Simulation summary

Formula, Symmetry, Case, Functional, Remark, Result
Ag2FeGeSe4, Pmn21, -, PET-OMat-S (machine-learned potential), not the ground state, lowest zone-centre optic mode frequency (negative when imaginary) 29.44 cm⁻¹
Sc₅CoGa₄, #123, -3% biaxial strain in the (001) plane, LDA (VWN), -, density of states within about 0.2 eV of the Fermi energy 0.511 states/eV per atom; spin polarization P close to the Fermi level 1.37 %; maximum site-projected spin moment 0.589 μ_B
Ni₇Ge, #187, -, hybrid DFT (HSE06), -, calculated VBM–CBM gap 0.00 eV
NiVGe, I4/mmm, on the lattice of TiVGe, WC, -, density of states within about 0.2 eV of the Fermi energy 1.029 states/eV per atom
Ba4TiRuO8, Cmmm, -, MACE-MPA-0 (machine-learned potential), -, B0 95 GPa
CaB2O4, I4/m, -, MACE-MPA-0 (machine-learned potential), -, stiffness matrix element C44 25.93 GPa; ν_VRH 0.206; vL (polycrystal) 6.700 km s⁻¹; polycrystalline shear wave velocity 4.075 km s⁻¹; Debye temperature from elastic wave velocities 612.0 K
NaLi₂Rh₃O₆, #148, -, DFT (PBEsol), -, cell volume per atom 10.2 Å³/atom
Ti3ZrBi2P2, P3m1, -, DFT (r2SCAN), -, B0 111 GPa
CSi₃, #115, -, r²SCAN+SOC, doubtful: it includes the strain energy of another functional's geometry, formation enthalpy 0.23 eV per atom
NbMoC2, P-62m, -, DFT (PBEsol), "doubtful: the average over energy may be far from the value at the Fermi level itself, and can even change the other way", density of states within about 0.4 eV of the Fermi energy 0.565 states/eV per atom
KAgO2, Pmmm, -3% biaxial strain in the (001) plane, hybrid DFT (HSE06), -, calculated Eg^dir 2.958 eV; reciprocal of the direction-averaged inverse hole effective mass 1.661 m₀; strain energy per atom 13.75 meV/atom; average in-plane stress (tensile positive) -4.584 GPa
LiVRhTl, #216, -, DFT (PBEsol), -, B0 141 GPa